Simulation summary

When NbW2Mo (space group Imm2) is calculated with PBE, the density of states N(E) averaged over approximately EF ± 0.2 eV is 0.425 states/eV per atom.

When CdIn2SnO6 (space group P-6m2) is calculated with PBEsol, the density of states N(E) averaged over approximately EF ± 0.2 eV is 0.090 states/eV per atom.

When Pb2CGe (space group P-4m2) is calculated with LDA, the density of states N(E) averaged over approximately EF ± 0.2 eV is 0.311 states/eV per atom, the Fermi-surface average of vF is 3.933 10⁵ m/s, the elastic stiffness constant C11 is 59.81 GPa, the elastic stiffness constant C12 is 78.60 GPa, the elastic stiffness constant C13 is 54.12 GPa and the elastic stiffness constant C33 is 72.31 GPa.

We ran PBEsol on EuPd2Sn2 (space group P4/nmm) (+1.5% equibiaxial strain in (100)) (remark: doubtful) and found that its density of states N(E) averaged over approximately EF ± 0.2 eV is 1.079 states/eV per atom and its electron spin polarization in an energy window around EF is 56.84 %.

When cubic antiperovskite La3AlN (at a pressure of 1 GPa) is calculated with PBE, the density of states N(E) averaged over approximately EF ± 0.2 eV is 0.529 states/eV per atom.

When Fe3Co2Pd (space group P4/mmm) is calculated with PBE, the density of states N(E) averaged over approximately EF ± 0.2 eV is 0.675 states/eV per atom, the electron spin polarization in an energy window around EF is -56.49 % and the largest on-site spin moment is 2.889 μ_B.

When face-centered cubic Au is calculated with PBEsol, the density of states N(E) averaged over approximately EF ± 0.2 eV is 0.286 states/eV per atom, the Fermi-surface average of vF is 13.36 10⁵ m/s, the Hill shear modulus is 25.46 GPa, the VRH Young's modulus is 72.80 GPa, the elastic stiffness constant C11 is 192.0 GPa and the elastic stiffness constant C12 is 163.7 GPa. Experimentally, it has a shear modulus of 27 GPa (polycrystal, pure, annealed), a Young's modulus of 80 GPa (fcc, 298 K), a C11 of 192.44 GPa (single crystal, 296.5 K) and a C12 of 166 GPa (single crystal).

We ran PBEsol on HfNbRu2Mo4 (space group P4/mmm) and found that its density of states N(E) averaged over approximately EF ± 0.2 eV is 1.056 states/eV per atom.

When SnZnTe2 (space group R-3m) (at a pressure of 4 GPa) is calculated with SCAN, the density of states N(E) averaged over approximately EF ± 0.2 eV is 0.308 states/eV per atom and the Fermi-surface average of vF is 9.201 10⁵ m/s.

We ran r2SCAN on VWO5 (space group I4mm) (at a pressure of 7.5 GPa) and found that its density of states N(E) averaged over approximately EF ± 0.2 eV is 0.295 states/eV per atom.

When CuPt (space group P-6m2) is calculated with LDA (remark: doubtful), the density of states N(E) averaged over approximately EF ± 0.2 eV is 0.423 states/eV per atom.

When MoReTe4 (space group P-6m2) is calculated with rev-vdW-DF2, the density of states N(E) averaged over approximately EF ± 0.2 eV is 0.623 states/eV per atom, the electron spin polarization in an energy window around EF is 13.70 % and the largest on-site spin moment is 0.336 μ_B.

When Sr2SnRuO6 (space group I4/m) is calculated with LDA, the density of states N(E) averaged over approximately EF ± 0.2 eV is 0.480 states/eV per atom, the electron spin polarization in an energy window around EF is -91.94 % and the largest on-site spin moment is 1.363 μ_B.

When Sr2TiNbO6 (space group P4/mmm) (+2.4% equibiaxial strain in (110)) is calculated with LDA, the density of states N(E) averaged over approximately EF ± 0.2 eV is 0.218 states/eV per atom.

When TiVN2 (space group Pmm2) (+2% biaxial strain in the (010) plane) is calculated with LDA (VWN), the density of states N(E) averaged over approximately EF ± 0.2 eV is 0.819 states/eV per atom and the Fermi-surface average of vF is 2.034 10⁵ m/s.

When Ru2CuAl6 (space group C2/m) (at a pressure of 5 GPa) is calculated with optB86b-vdW, the density of states N(E) averaged over approximately EF ± 0.2 eV is 0.211 states/eV per atom.